Calculated properties

Within DFT (PBEsol), Ca2SnTe3 (Immm, #71) is found to have a θD from the mean sound velocity of 228.1 K.

Within PBEsol+SOC, Sn2GeSi9 (P3m1, #156) (+1.2% uniaxial strain parallel to [0001]) is found to have a density of states within about 0.4 eV of the Fermi energy of 0.138 states/eV per atom.

Ge3Si (P-4m2, #115) was studied in optPBE-vdW, where its cell volume per atom equals 23.1 Å³ per atom.

Within SevenNet-l3i5 (machine-learned potential), CsRbK2Zn2O4 (Amm2, #38) is found to have a GH of 11.31 GPa, a VRH Young's modulus of 29.15 GPa, a Γ-point frequency of the computational cell's topmost phonon branch of 779.4 cm-1, a Hill-averaged Poisson ratio of 0.288, a polycrystalline longitudinal sound velocity of 3.346 km/s and a transverse sound velocity vt of the polycrystalline aggregate of 1.825 km/s.

ScSb3Se3Te3 (Pm) was studied in rVV10, where its hole conductivity effective mass (directional harmonic mean) equals 0.207 m₀, its GH equals 19.23 GPa, its VRH Young's modulus equals 48.33 GPa and its Hill-averaged Poisson ratio equals 0.257.

Cs2CaCdP2 (P-4m2, #115) was studied in PET-OMAD-S (machine-learned potential), where its bulk elastic modulus equals 24 GPa.

Within HSE06 hybrid DFT, InPS2Se2 (P1, #1) is found to have a calculated lowest direct bandgap of 3.225 eV.

MgZnO2 (R3m, #160) was studied in HSE06 hybrid DFT, where its calculated band gap equals 3.39 eV. Experimentally, Mg0.5Zn0.5O (alloy) has a band gap of 4.5 eV (film, metastable solid solution).

Within DFT (PBEsol), CuPS3 (P4_2/mnm, #136) (under 2 GPa pressure) is found to have a frequency of the lowest Γ-point optical mode (negative values denote imaginary frequencies) of 40.78 cm-1.

Within vdW-DF3-opt2, CaAg2Te2 (P-3m1, #164) is found to have a frequency of the lowest Γ-point optical mode (negative values denote imaginary frequencies) of 46.61 cm-1.

Within SevenNet-0+D3(BJ) (machine-learned potential), AsOBr (P4/nmm, #129) is found to have a bulk elastic modulus of 42 GPa.

Within r2SCAN meta-GGA, SrPb3S4 (R-3m) (+1% uniaxial strain along [1-100], other dimensions held) is found to have an elastic strain energy of 0.794 meV atom⁻¹ and a uniaxial stress (+ tensile, − compressive) of 0.935 GPa.